DFT results

Calculations on a Ti atom (in Cl3Ti; bonded to 3 Cl, and to 2 O of the surface) of the adsorbed product of the step TiCl4 → TiCl3* + Cl* on Mo(110), with half a layer of O in threefold hollows (2×1) (coverage 0.89 per nm²) with RPBE ΔSCF on r2SCAN+rVV10 geometries (remark: its lab check passed, but had no case like this; its calibration, in a metal, may not carry over; the product may have lower forms; less sure for a transition metal in a compound) yield a Ti 2p3/2 binding energy (referenced to the Fermi level, calibrated to one measured line) of 455.57 eV.

Calculations on a surface Ti atom (bonded to 2 O and 3 N, and to N of the adsorbate; 1.0 Å below the adsorbate-free surface's top heavy atom; one of 2 alike) beside adsorbed atomic N on O-terminated TiN(111) (1 ML of O on the sites of the next N layer, with H on one third of the O atoms) (coverage 1.08 per nm²) with r2SCAN ΔSCF on r2SCAN+rVV10 geometries (remark: its lab check passed, but had no case like this; an idealized termination; its calibration, in a metal, may not carry over; a bond of the surface opens) yield a Ti 2p3/2 binding energy (referenced to the Fermi level, calibrated to one measured line) of 455.37 eV.